Calculated properties

When Co2Fe3MnNi2 (space group Amm2) (under 20 GPa) is calculated with optPBE-vdW, the net magnetic moment is 1.02 μB/atom.
We ran LDA on LuNi5 (space group P6/mmm) and found that its net magnetic moment is 0.00 μB/atom.